[HISS] an As dangling bond (backed by two Ga) near the interface of Al2O3 on As-terminated GaAs(001), 0.7 Å into the GaAs from interface 1, the upper As-terminated (001) face of GaAs against Al2O3, total charge 0, reaction: As-H + H′2 → As-H′ + HH′ (remark: one path at one site in one model; an end point may not be fully relaxed; more than one step, with one saddle converged; not checked against measurements): energy of the transition state relative to the neutral passivated site alone and H2 in the gas = 1.71 eV
[HISS] Ge dangling bond with two Ge and one O back bonds near the Ge(001)/Al2O3 interface, 0.3 Å into the Ge from interface 2, the lower (001) face of Ge against Al2O3, total charge 0, reaction: Ge-H + H′2 → Ge-H′ + HH′ (remark: one path at one site in one model; more than one step, with one saddle converged; not checked against measurements): energy of the transition state relative to the neutral passivated site alone and H2 in the gas = 2.33 eV